First-principles data

CsNa2SbS4 (I-42m)
functional: r2SCAN+rVV10 shifted to the HSE06 gap
ordinary refractive index at 589 nm: 2.07
RI at 589 nm (along c): 2.04